First-principles data

gaseous Mo(HCOO)(CO)2(NO) | ωB97X-D3(BJ) | dipole moment: 1.99 D
SiI<sub>2</sub>CH<sub>3</sub> on Si-terminated tetragonal MoSi<sub>2</sub>(112) | RPBE//rev-vdW-DF2 (remark: the same calculation in rev-vdW-DF2 missed its lab check) | formation energy referenced to gas-phase CH<sub>4</sub>, SiH<sub>4</sub>, HI and H<sub>2</sub>: -1.50 eV
bare Ru(0001) versus amorphous SiO2 with 4.1 OH per nm², initial uptake of MoCl5 with no inhibitor, precursor at 10 Pa | transition-state theory on optB88-vdW//r2SCAN+rVV10 (no better than guessing on published processes) (remark: r2SCAN+rVV10 missed its lab check on sticking probabilities; first steps on ideal surfaces, not a film's selectivity; one patch of a glass that a learned potential made; the slab has a lower form; this approach missed its lab check on selectivity; uptake on Ru(0001) may be too high; uptake on SiO2 may be too low) | lg of the substrate-to-substrate uptake rate ratio, Ru(0001) divided by SiO<sub>2</sub>, T = 250 °C: 0.0 | lg of the substrate-to-substrate uptake rate ratio, Ru(0001) divided by SiO<sub>2</sub>, T = 400 °C: 0.4 | lg of the substrate-to-substrate uptake rate ratio, Ru(0001) divided by SiO<sub>2</sub>, T = 550 °C: 1.0
polar orthorhombic (Pca21) HfO2 with Ba on 3.12% of the cation sites and compensating vacancies on 1.56% of the O sites, (001) film at +1% biaxial strain, one quasi-random Hf31BaO63 cell, uniform polarization reversal with the polar and spacer layers swapping roles | HSE06 on r2SCAN+rVV10 geometries (remark: not checked against measurements; may be too low, as this method's own top may lie elsewhere) | barrier height for polarization switching: 25.5 meV per formula unit
SiH<sub>3</sub>N(CH<sub>3</sub>)<sub>2</sub>* → SiH<sub>2</sub>N(CH<sub>3</sub>)<sub>2</sub>* + H* step on the Si-terminated RhSi(011) slab (MnP prototype, axes b < a < c) | rev-vdW-DF2 (remark: not checked against measurements) | reaction energy relative to isolated adsorbed species, without coadsorbate interactions: -0.90 eV
slab of Pca2_1 Hf<sub>0.5</sub>Zr<sub>0.5</sub>O<sub>2</sub>(111) in contact on both sides with the (111) surface of short-circuited rhodium electrodes, 6 cation planes thick, ordered alloy, fcc Rh strained to fit the film, abrupt single-domain model, polarization counted from cubic fluorite, polarized from bottom to top, with one O vacancy in the outermost layer at the bottom interface, one per 45 Å², neutral cell | r2SCAN+rVV10 (remark: not checked against measurements) | relaxed d<sub>min</sub>(vac–Zr): 2.08 Å | relaxed d<sub>min</sub>(vac–Rh): 1.71 Å | relaxed d<sub>min</sub>(vac–O): 2.16 Å | relaxed d<sub>min</sub>(vac–Hf): 2.07 Å
amorphous Ta<sub>2</sub>O<sub>5</sub> with 4.7 OH/nm², full inhibitor layer of acetylacetone (enol) (bound by Hacac + OH* → C5H7O2* + H2O), in-plane cell area 1.27 nm², areal density of 3.1 molecules/nm² | r2SCAN+rVV10 (remark: one patch of a glass that a learned potential made; the slab has a lower form) | average length of the O–Ta bonds anchoring the molecules to the surface: 2.12 Å | mean Bader charge summed over the atoms of a molecule's largest adsorbed fragment: -0.67 e | μ<sub>cell</sub>(inhibited) − μ<sub>cell</sub>(uninhibited), positive for the positive end outward: 0.51 e Å
SiF<sub>2</sub>N(CH<sub>3</sub>)<sub>2</sub>* → N(CH<sub>3</sub>)<sub>2</sub>* + SiF<sub>2</sub>* on Ni/Si-terminated NiSi(111) | harmonic transition-state theory on optB88-vdW//rev-vdW-DF2 (remark: the same calculation in rev-vdW-DF2 missed its lab check on barriers) | log10 of the forward rate constant in s⁻¹ at 200 °C: 4.7 | log10 of the forward rate constant in s⁻¹ at 300 °C: 6.2 | log10 of the forward rate constant in s⁻¹ at 400 °C: 7.3 | log10(k<sub>rev</sub>/s⁻¹) at 300 °C, per site at unit coverages: 5.9
Rh(211) with adsorbed CF<sub>3</sub>C(O)<sub>2</sub>CHC(CF<sub>3</sub>)O | r2SCAN+rVV10//rev-vdW-DF2 (remark: the same calculation in rev-vdW-DF2 missed its lab check; the slab's lower magnetic state isn't used) | formation energy referenced to gas-phase H<sub>2</sub>O, CH<sub>4</sub>, HF and H<sub>2</sub>: 9.02 eV
Al<sub>2</sub>Lu (Fd-3m), native lutetium interstitial (Lu<sub>i</sub>), one host Al atom pushed out of its lattice position | DFT-r2SCAN | relaxation volume in a 192-site supercell: 42.0 Å^3 | minimum interatomic distance between the defect atom and Al: 2.85 Å
gaseous RhOI, name: iodooxorhodium | ωB97M-V//ωB97X-D3(BJ) (remark: not checked against measurements; spin-contaminated) | VIE: 9.18 eV
amorphous SiO2 with 4.1 OH per nm², tricarbonyl(2,3-dimethylbutadiene)ruthenium adsorbed on a full inhibitor layer of (dimethylamino)trimethylsilane (bound by SiMe3(NMe2) + H* → SiC3H9* + C2H7N; 2.8 per nm²), less one molecule per cell,, 1.45 nm² cell | transition-state theory on HSE06-D3(BJ)//r2SCAN+rVV10 (remark: not checked against measurements; one patch of a glass that a learned potential made; the slab has a lower form; with estimated vibrations) | log10 of the rate coefficient for molecular desorption in s⁻¹ at 150 °C: 11.4 | log10 of the rate coefficient for molecular desorption in s⁻¹ at 250 °C: 12.8
bare wurtzite ZnO(10-10), ordered monolayer of the thiol C4H10S (R-SH → RS* + H*, R = butyl, H* on a surface anion), 3.98 molecules per nm², 2 per cell | optB88-vdW on rev-vdW-DF2 geometries (remark: not checked against measurements) | average reaction energy per adsorbate (uncoated surface and gas as reference, negative = favourable): -2.29 eV
technetium–lanthanum neutral-atom pair in isolation, energy: CM frame, scattering: classical, potential: repulsive part, state: lowest found | scalar-relativistic MP2 (remark: not checked against measurements; less sure, as one determinant describes the pair poorly; far from CCSD(T), as second order isn't enough) | σ<sub>MT</sub>(E = 1000 eV): 1.96 Å² | σ<sub>MT</sub>(E = 3000 eV): 1.07 Å²
rutile TiO<sub>2</sub> with 1 Ti replaced by Si in a supercell of 8 formula units, pseudomorphic (110) layer on MoO<sub>2</sub>, SG Cm, ideal rutile axes a ≤ b, monodomain, 0 K, const. strain | DFT (LDA) (remark: the same calculation in r2SCAN+rVV10 missed its lab check; for one orientation of the dopants; the cell is polar, so this may be a frozen ferroelectric's response; undoped rutile TiO2 comes out much too soft) | minimum principal static relative permittivity: 38.4 | median eigenvalue of the static permittivity tensor ε<sub>s</sub>: 61.0 | largest principal zero-frequency dielectric constant: 69.6
gaseous PdCl2, name: palladium dichloride | ωB97X-D3(BJ) | harmonic frequency 2 of 4 (lowest to highest): 60 cm⁻¹ | harmonic frequency 3 of 4 (lowest to highest): 360 cm⁻¹ | harmonic frequency 4 of 4 (lowest to highest): 429 cm⁻¹
zinc blende gallium arsenide (F-43m, no. 216), substitutional Br on the As site | DFT-r2SCAN | nearest-neighbor Br-Ga distance (charge state +2): 2.72 Å | displacement of Br from the lattice site in charge state +2: 0.06 Å | nearest-neighbor Br-Ga distance (charge state 0): 2.52 Å | displacement of Br from the lattice site in charge state 0: 0.83 Å
rutile MgF<sub>2</sub>, molybdenum substitutional on magnesium (Mo<sub>Mg</sub>) | DFT-r2SCAN (remark: the spin is unsure) | number of unpaired electrons (q = +3): 1 | number of unpaired electrons (q = +2): 2 | number of unpaired electrons (q = +1): 3 | number of unpaired electrons (q = 0): 2 | number of unpaired electrons (q = -2): 4 | m<sub>loc</sub>(Mo), q = +3, PAW-sphere projection: 0.88 μ_B
amorphous Al<sub>2</sub>O<sub>3</sub> with 7.2 OH/nm², reaction [C5H7O2]* + MoO2Cl2 → Cl* + [C5H7O2]MoO2Cl* at a full inhibitor layer of acetylacetone (enol) (bound by Hacac + OH* → C5H7O2* + H2O; 3.6 per nm²), less one molecule per cell,, 1.11 nm² of surface per supercell | r2SCAN+rVV10 (remark: not checked against measurements; a surface atom is drawn up, over an unknown barrier; from a constrained structure, not a true saddle; one patch of a glass that a learned potential made; the slab has a lower form; the top may be a constrained point on the way into the layer) | E<sub>TS</sub> relative to the separated reactants: 0.03 eV | activation energy from the adsorbed state: 0.43 eV
NiSi<sub>2</sub> (Fm-3m), germanium substitutional on silicon (Ge<sub>Si</sub>) | DFT-r2SCAN (remark: not checked against measurements) | principal value of the isotropic elastic dipole tensor, P (positive = expansive): 3.5 eV
amorphous In-Ga-Zn oxide (In:Ga:Zn = 2:1:1), O atom (bonded to 1 In, 1 Ga and 1 Zn at 1.84 to 2.09 Å), defect-free, quenched sample 3 | r2SCAN with semicore states (remark: such values missed their lab check; a learned potential made the glass) | oxygen-17 quadrupolar coupling C_Q: 5.71 MHz
amorphous In-Ga-Zn oxide (In:Ga:Zn = 1:4:1), Ga atom (bonded to 4 O at 1.82 to 1.85 Å), defect-free, quenched sample 1 | LAK on r2SCAN geometries (remark: such values missed their lab check; a learned potential made the glass) | ⁷¹Ga quadrupolar coupling constant C_Q: 19.5 MHz
baddeleyite-type HfO<sub>2</sub>, interstitial molybdenum (Mo<sub>i</sub>) | DFT-HSE06 | nearest-neighbor Mo-O distance (charge state +6): 1.82 Å | nearest-neighbor Mo-O distance (charge state +5): 1.87 Å | nearest-neighbor Mo-O distance (charge state +4): 1.96 Å | nearest-neighbor Mo-O distance (charge state +3): 2.03 Å | nearest-neighbor Mo-O distance (charge state +2): 2.05 Å | nearest-neighbor Mo-O distance (charge state +1): 2.09 Å
CH(ads) on θ-phase CuAl<sub>2</sub>(001), Al termination, slab area 1.46 × 10⁻¹⁴ cm² per cell | optB88-vdW//rev-vdW-DF2 (remark: not checked against measurements; the surface itself rearranges) | integral formation energy per adsorbate at 9.6 nm⁻², CH<sub>4</sub>(g)/H<sub>2</sub>(g) references: 0.91 eV